DFT results

Compound & System & Functional & Remark & Result \\
\hline
reaction Me-amd* → CH3NC(CH3)NCH2* + H* on Ru(10-15) & Me-amd: N,N'-dimethylacetamidinate & harmonic transition-state theory on RPBE//rev-vdW-DF2 & - & log10 k_fwd (s⁻¹) at 200 °C 5.5; log10 k_fwd (s⁻¹) at 300 °C 6.8; log10 k_fwd (s⁻¹) at 400 °C 7.7; 300 °C reverse rate constant per site at unit coverages, log10(k/s⁻¹) 4.9 \\
reaction Mo(EtCp)* + O* → Mo* + cyclo[C(CH2CH3)(O)CHCHCHCH]* on Mo(110) & - & harmonic transition-state theory on rev-vdW-DF2 & this method missed its lab check on barriers; a lower path, on which other bonds change too, may exist & log10(kf/s⁻¹) at 200 °C, per site at unit coverages -15.6; log10(kf/s⁻¹) at 300 °C, per site at unit coverages -10.5; log10(kf/s⁻¹) at 400 °C, per site at unit coverages -6.9; 300 °C reverse rate constant per site at unit coverages, log10(k/s⁻¹) 3.9 \\
H-transfer step from adsorbed CH2CCHC to the Rh(111) surface, CH2CCHC* → CHCCHC* + H* & - & harmonic transition-state theory on rev-vdW-DF2 & this method missed its lab check on barriers & log10 k_fwd (s⁻¹) at 200 °C 6.7; log10 k_fwd (s⁻¹) at 300 °C 7.8; log10 k_fwd (s⁻¹) at 400 °C 8.7; 300 °C reverse rate constant per site at unit coverages, log10(k/s⁻¹) 6.7 \\